Calculated properties

According to r²SCAN, EuGd2BeO5 (space group P2_1/c, monoclinic) has a 5d orbital population per Eu atom (occupied states) of 0.9, an occupied Eu 5d band center relative to the valence band maximum of -5.65 eV, a 4f orbital population per Eu atom (occupied states) of 6.9, an occupied Eu 4f band center relative to the valence band maximum of -0.17 eV, a 5d orbital population per Gd atom (occupied states) of 1.2 and an occupied Gd 5d band center relative to the valence band maximum of -5.97 eV.
According to r²SCAN, SrGaGe (space group Imm2, orthorhombic) has a 4p orbital population per Ge atom (occupied states) of 3.3 and a germanium 4p band centre (filled states only, Fermi level at zero) of -3.16 eV.
According to r²SCAN, ZrCo2Sn2 (space group Pmmn, orthorhombic) has a 5p orbital population per Sn atom (occupied states) of 2.8 and a tin 5p band centre (filled states only, Fermi level at zero) of -3.47 eV.
At the r2SCAN+rVV10 level, Pt2PTe2 (space group P6_3/mmc, hexagonal) shows a 3p orbital population per P atom (occupied states) of 3.5, a phosphorus 3p band centre (filled states only, Fermi level at zero) of -4.46 eV, a 5d orbital population per Pt atom (occupied states) of 8.8, a platinum 5d band centre (filled states only, Fermi level at zero) of -4.25 eV, a 5s orbital population per Te atom (occupied states) of 1.9 and a tellurium 5s band centre (filled states only, Fermi level at zero) of -12.13 eV.
At the r2SCAN+rVV10 level, FrYHgSe3 (space group Cmcm, orthorhombic) shows a 4d orbital population per Y atom (occupied states) of 1.8, a 5d orbital population per Hg atom (occupied states) of 9.9, an occupied Hg 5d band center relative to the valence band maximum of -6.67 eV, a 4p orbital population per Se atom (occupied states) of 4.9 and an occupied Se 4p band center relative to the valence band maximum of -1.76 eV.
At the r2SCAN+rVV10 level, Ba4CuInS6 (space group P2_1/c, monoclinic) shows a 5p orbital population per In atom (occupied states) of 1.7, a 3p orbital population per S atom (occupied states) of 5.2 and an occupied S 3p band center relative to the valence band maximum of -2.41 eV.
According to r²SCAN, Sc6AgIn5 (space group P2/m) has a 5p orbital population per In atom (occupied states) of 2.5 and an indium 5p band centre (filled states only, Fermi level at zero) of -2.53 eV.
At the r²SCAN level, Ta4BAs (space group P4/mcc, tetragonal) shows a 5d orbital population per Ta atom (occupied states) of 4.0, a tantalum 5d band centre (filled states only, Fermi level at zero) of -2.87 eV, a 2p orbital population per B atom (occupied states) of 2.6, a boron 2p band centre (filled states only, Fermi level at zero) of -4.00 eV, a 4s orbital population per As atom (occupied states) of 1.4 and an arsenic 4s band centre (filled states only, Fermi level at zero) of -13.23 eV.
At the r²SCAN level, Cs3SnF7 (space group P4/mbm, tetragonal) shows a 2p orbital population per F atom (occupied states) of 5.7 and an occupied F 2p band center relative to the valence band maximum of -2.85 eV.
At the r2SCAN+rVV10 level, FrPaAs2 (space group R-3m, rhombohedral) shows a 6d orbital population per Pa atom (occupied states) of 2.8, a 5f orbital population per Pa atom (occupied states) of 1.6, an occupied Pa 5f band center relative to the valence band maximum of -0.53 eV, a 4s orbital population per As atom (occupied states) of 1.5, an occupied As 4s band center relative to the valence band maximum of -9.28 eV and a 4p orbital population per As atom (occupied states) of 3.7.
According to r²SCAN, Sc4Rh5Al (space group P4/mmm, tetragonal) has a 3d orbital population per Sc atom (occupied states) of 1.8, a scandium 3d band centre (filled states only, Fermi level at zero) of -2.78 eV, a 4d orbital population per Rh atom (occupied states) of 8.4, a rhodium 4d band centre (filled states only, Fermi level at zero) of -2.99 eV, a 3p orbital population per Al atom (occupied states) of 2.1 and an aluminum 3p band centre (filled states only, Fermi level at zero) of -3.94 eV.
At the r2SCAN+U level, PbCuF4 (space group I4/mcm, tetragonal) shows a 2p orbital population per F atom (occupied states) of 5.7 and an occupied F 2p band center relative to the valence band maximum of -3.14 eV.
At the r²SCAN level, WFe4Ir (space group F-43m, cubic) shows a 5d orbital population per W atom (occupied states) of 5.0, a tungsten 5d band centre (filled states only, Fermi level at zero) of -3.08 eV, a 3d orbital population per Fe atom (occupied states) of 6.8, an iron 3d band centre (filled states only, Fermi level at zero) of -2.70 eV, a 5d orbital population per Ir atom (occupied states) of 8.0 and an iridium 5d band centre (filled states only, Fermi level at zero) of -3.30 eV.
According to r2SCAN+rVV10, C6H4N2O (space group P21/c) has a 2p orbital population per C atom (occupied states) of 2.6, an occupied C 2p band center relative to the valence band maximum of -5.09 eV, a 1s orbital population per H atom (occupied states) of 0.6, an occupied H 1s band center relative to the valence band maximum of -6.24 eV, a 2p orbital population per O atom (occupied states) of 4.5 and an occupied O 2p band center relative to the valence band maximum of -2.53 eV.
At the r2SCAN+rVV10 level, Rb2AgSbS4 (space group P2_1/c, monoclinic) shows a 4p orbital population per Rb atom (occupied states) of 6.0, an occupied Rb 4p band center relative to the valence band maximum of -10.21 eV, a 4d orbital population per Ag atom (occupied states) of 9.8, an occupied Ag 4d band center relative to the valence band maximum of -2.65 eV, a 5s orbital population per Sb atom (occupied states) of 1.3 and an occupied Sb 5s band center relative to the valence band maximum of -10.61 eV.
According to r²SCAN, TiPd2Pt5 (space group Pbam, orthorhombic) has a 3d orbital population per Ti atom (occupied states) of 2.7, a titanium 3d band centre (filled states only, Fermi level at zero) of -2.93 eV, a 4d orbital population per Pd atom (occupied states) of 9.2, a palladium 4d band centre (filled states only, Fermi level at zero) of -3.13 eV, a 5d orbital population per Pt atom (occupied states) of 9.0 and a platinum 5d band centre (filled states only, Fermi level at zero) of -3.35 eV.
At the r2SCAN+rVV10 level, Ba3Bi5 (space group Fdd2, orthorhombic) shows a 5p orbital population per Ba atom (occupied states) of 6.0, a barium 5p band centre (filled states only, Fermi level at zero) of -14.12 eV, a 6s orbital population per Bi atom (occupied states) of 1.9, a bismuth 6s band centre (filled states only, Fermi level at zero) of -10.70 eV, a 6p orbital population per Bi atom (occupied states) of 3.9 and a bismuth 6p band centre (filled states only, Fermi level at zero) of -2.26 eV.
At the r²SCAN level, La2Pt3In5 (space group Cmc2_1, orthorhombic) shows a 5d orbital population per La atom (occupied states) of 2.2, a lanthanum 5d band centre (filled states only, Fermi level at zero) of -2.65 eV, a 4f orbital population per La atom (occupied states) of 0.2, a lanthanum 4f band centre (filled states only, Fermi level at zero) of -1.84 eV, a 5d orbital population per Pt atom (occupied states) of 9.0 and a platinum 5d band centre (filled states only, Fermi level at zero) of -3.29 eV.
At the r2SCAN+rVV10 level, C15H7FO2 (space group P-1, triclinic) shows a 2p orbital population per C atom (occupied states) of 2.6, an occupied C 2p band center relative to the valence band maximum of -5.00 eV, a 1s orbital population per H atom (occupied states) of 0.7, an occupied H 1s band center relative to the valence band maximum of -5.83 eV, a 2p orbital population per O atom (occupied states) of 4.4 and an occupied O 2p band center relative to the valence band maximum of -4.45 eV.
According to r2SCAN+U, BaVO3 (space group Pm-3m, cubic) has a 5p orbital population per Ba atom (occupied states) of 5.9, a barium 5p band centre (filled states only, Fermi level at zero) of -11.55 eV, a 3d orbital population per V atom (occupied states) of 3.0, a vanadium 3d band centre (filled states only, Fermi level at zero) of -3.83 eV, a 2p orbital population per O atom (occupied states) of 5.0 and an oxygen 2p band centre (filled states only, Fermi level at zero) of -3.85 eV.
At the r²SCAN level, MgGa2GeO6 (space group C2/c, monoclinic) shows a 4s orbital population per Ga atom (occupied states) of 0.5, an occupied Ga 4s band center relative to the valence band maximum of -5.55 eV, a 4p orbital population per Ga atom (occupied states) of 0.7, an occupied Ga 4p band center relative to the valence band maximum of -3.47 eV, a 4s orbital population per Ge atom (occupied states) of 0.6 and an occupied Ge 4s band center relative to the valence band maximum of -7.41 eV.
At the r²SCAN level, TmCo6Ge6 (space group P6/mmm, hexagonal) shows a 4p orbital population per Ge atom (occupied states) of 2.9 and a germanium 4p band centre (filled states only, Fermi level at zero) of -4.23 eV.
According to r2SCAN+U, AcCr3(BO3)4 (space group R32, rhombohedral) has a 2p orbital population per B atom (occupied states) of 1.0, an occupied B 2p band center relative to the valence band maximum of -5.21 eV, a 2p orbital population per O atom (occupied states) of 4.9 and an occupied O 2p band center relative to the valence band maximum of -3.60 eV.
According to r²SCAN, Hf2ZrGa4 (space group I4/mmm) has a 5d orbital population per Hf atom (occupied states) of 3.2, a hafnium 5d band centre (filled states only, Fermi level at zero) of -2.21 eV, a 4d orbital population per Zr atom (occupied states) of 2.9, a zirconium 4d band centre (filled states only, Fermi level at zero) of -1.50 eV, a 4s orbital population per Ga atom (occupied states) of 1.0 and a gallium 4s band centre (filled states only, Fermi level at zero) of -6.93 eV.